WMo (Fd-3m) (temp. 600 K) was studied in r2SCAN, where its 50% thermal conductivity accumulation frequency equals 109 1/cm and its 90% thermal conductivity accumulation frequency equals 166 1/cm. ScGe (Cmcm) (temp. 600 K) was studied in r2SCAN, where its 50% thermal conductivity accumulation frequency equals 95 1/cm and its 90% thermal conductivity accumulation frequency equals 180 1/cm. La$_2$TeS$_2$ (P-3m1) (temp. 300 K) was studied in r²SCAN+rVV10, where its 50% thermal conductivity accumulation frequency equals 51 1/cm and its 90% thermal conductivity accumulation frequency equals 93 1/cm. MgInGaSe$_4$ (I-4) (temp. 300 K) was studied in r²SCAN+rVV10, where its 50% thermal conductivity accumulation frequency equals 34 1/cm and its 90% thermal conductivity accumulation frequency equals 76 1/cm. Within r²SCAN+U, BiCr$_3$(BO$_3$)$_4$ (R32) (temp. 600 K) is found to have a 50% thermal conductivity accumulation frequency of 88 1/cm and a 90% thermal conductivity accumulation frequency of 279 1/cm. Within r2SCAN, Ge$_3$Si$_2$O(PO$_4$)$_6$ (P-31c) (temp. 600 K) is found to have a 50% thermal conductivity accumulation frequency of 61 1/cm and a 90% thermal conductivity accumulation frequency of 288 1/cm. Cd$_3$AsI$_2$Br (Pm) (temp. 300 K) was studied in r²SCAN+rVV10, where its 50% thermal conductivity accumulation frequency equals 18 1/cm and its 90% thermal conductivity accumulation frequency equals 91 1/cm. Cu$_3$VTeS$_3$ (R3m) (temp. 600 K) was studied in r2SCAN, where its 50% thermal conductivity accumulation frequency equals 42 1/cm and its 90% thermal conductivity accumulation frequency equals 66 1/cm. Within r²SCAN+U, AlMoO(PO$_4$)$_2$ (P4/ncc) (temp. 300 K) is found to have a 50% thermal conductivity accumulation frequency of 79 1/cm and a 90% thermal conductivity accumulation frequency of 464 1/cm. orthorhombic SrZrO$_3$ (Pnma) (temp. 300 K) was studied in r2SCAN, where its 50% thermal conductivity accumulation frequency equals 72 1/cm and its 90% thermal conductivity accumulation frequency equals 290 1/cm. AgReO$_4$ (I4$_1$/a) (temp. 300 K) was studied in r2SCAN, where its 50% thermal conductivity accumulation frequency equals 47 1/cm and its 90% thermal conductivity accumulation frequency equals 340 1/cm. Within r²SCAN+U, Li$_2$Fe(SO$_4$)$_2$ (P2$_1$/c) (temp. 300 K) is found to have a 50% thermal conductivity accumulation frequency of 63 1/cm and a 90% thermal conductivity accumulation frequency of 165 1/cm. CaIn$_2$SnO$_6$ (R3) (temp. 600 K) was studied in r2SCAN, where its 50% thermal conductivity accumulation frequency equals 60 1/cm and its 90% thermal conductivity accumulation frequency equals 147 1/cm. CuMg2GaS4 (I-42m) (at 600 K) was studied in r2SCAN, where its 50% thermal conductivity accumulation frequency equals 41 1/cm and its 90% thermal conductivity accumulation frequency equals 135 1/cm. BaMg2O3 (Immm) (at 300 K) was studied in r2SCAN, where its 50% thermal conductivity accumulation frequency equals 84 1/cm and its 90% thermal conductivity accumulation frequency equals 394 1/cm. Na$_2$PtH$_4$ (I4/mmm) (temp. 300 K) was studied in r2SCAN, where its 50% thermal conductivity accumulation frequency equals 47 1/cm and its 90% thermal conductivity accumulation frequency equals 144 1/cm. Within r²SCAN+rVV10, ZrRuI$_6$ (P31m) (temp. 600 K) is found to have a 50% thermal conductivity accumulation frequency of 30 1/cm and a 90% thermal conductivity accumulation frequency of 73 1/cm. BaNi(SeO4)2 (R-3) (at 600 K) was studied in r²SCAN+U, where its 50% thermal conductivity accumulation frequency equals 53 1/cm and its 90% thermal conductivity accumulation frequency equals 179 1/cm. AgAlGeS$_4$ (I-4) (temp. 600 K) was studied in r2SCAN, where its 50% thermal conductivity accumulation frequency equals 28 1/cm and its 90% thermal conductivity accumulation frequency equals 103 1/cm. Within r²SCAN+rVV10, Sr3Ca5Te8 (R-3m) (at 300 K) is found to have a 50% thermal conductivity accumulation frequency of 48 1/cm and a 90% thermal conductivity accumulation frequency of 92 1/cm. Within r²SCAN+U, pyrochlore Tm$_2$Mn$_2$O$_7$ (temp. 300 K) is found to have a 50% thermal conductivity accumulation frequency of 64 1/cm and a 90% thermal conductivity accumulation frequency of 289 1/cm. Zr$_2$Se (Pnnm) (temp. 300 K) was studied in r2SCAN, where its 50% thermal conductivity accumulation frequency equals 67 1/cm and its 90% thermal conductivity accumulation frequency equals 141 1/cm. V$_2$C (Pbcn) (temp. 600 K) was studied in r2SCAN, where its 50% thermal conductivity accumulation frequency equals 149 1/cm and its 90% thermal conductivity accumulation frequency equals 253 1/cm. Within r²SCAN+rVV10, Tm(OH)$_2$Cl (P2$_1$/m) (temp. 300 K) is found to have a 50% thermal conductivity accumulation frequency of 56 1/cm and a 90% thermal conductivity accumulation frequency of 162 1/cm. Within r2SCAN, CaLaAlO$_4$ (I4mm) (temp. 600 K) is found to have a 50% thermal conductivity accumulation frequency of 92 1/cm and a 90% thermal conductivity accumulation frequency of 490 1/cm. KV$_5$Se$_8$ (Cm) (temp. 300 K) was studied in r2SCAN, where its 50% thermal conductivity accumulation frequency equals 40 1/cm and its 90% thermal conductivity accumulation frequency equals 101 1/cm. stannite-type Cu$_2$ZnSiSe$_4$ (temp. 300 K) was studied in r2SCAN, where its 50% thermal conductivity accumulation frequency equals 30 1/cm and its 90% thermal conductivity accumulation frequency equals 74 1/cm. Within r2SCAN, LiCaAlN2 (P21/c) (at 300 K) is found to have a 50% thermal conductivity accumulation frequency of 99 1/cm and a 90% thermal conductivity accumulation frequency of 231 1/cm. Ba$_2$PtSe (R-3m) (temp. 600 K) was studied in r²SCAN+rVV10, where its 50% thermal conductivity accumulation frequency equals 39 1/cm and its 90% thermal conductivity accumulation frequency equals 89 1/cm. Within r²SCAN+U, Gd$_3$FeO$_6$ (Cmc2$_1$) (temp. 600 K) is found to have a 50% thermal conductivity accumulation frequency of 51 1/cm and a 90% thermal conductivity accumulation frequency of 149 1/cm. Mg$_{14}$CdZnO$_{16}$ (Pmmm) (temp. 600 K) was studied in r2SCAN, where its 50% thermal conductivity accumulation frequency equals 66 1/cm and its 90% thermal conductivity accumulation frequency equals 286 1/cm. SrAl2Sb2 (R-3m) (at 600 K) was studied in r²SCAN+rVV10, where its 50% thermal conductivity accumulation frequency equals 63 1/cm and its 90% thermal conductivity accumulation frequency equals 103 1/cm.